DFT results

Crystal, Symmetry, Functional, Result
Mg1 Se4 Sn2, "C2/m, No. 12", r²SCAN+rVV10 shifted to the HSE06 gap, refractive index at long wavelengths 3.74; electronic permittivity 14.0; refractive index at 589 nm 3.45; birefringence at long wavelengths 1.031; birefringence at 589 nm 0.951; onset of direct absorption at 1 per μm 1.09 eV
Rb4U3SnO12, Im-3m, r²SCAN shifted to the HSE06 gap, refractive index at long wavelengths 2.16; electronic permittivity 4.65; refractive index at 589 nm 2.26; onset of direct absorption at 1 per μm 3.14 eV; calculated onset above band gap 0.64 eV; onset of direct absorption at 10 per μm 3.20 eV
Cl8 H2 Na1 Re1, "P-1, No. 2", r²SCAN+rVV10 shifted to the HSE06 gap, refractive index at long wavelengths 2.58; electronic permittivity 6.67; refractive index at 589 nm 2.08; birefringence at long wavelengths 1.158; birefringence at 589 nm 0.293; onset of direct absorption at 1 per μm 0.92 eV
Ba3 Bi2 O9 W1, "P-3c1, No. 165", r²SCAN shifted to the HSE06 gap, refractive index at long wavelengths 2.31; electronic permittivity 5.32; refractive index at 589 nm 2.45; birefringence at long wavelengths 0.022; birefringence at 589 nm 0.001; Abbe number 10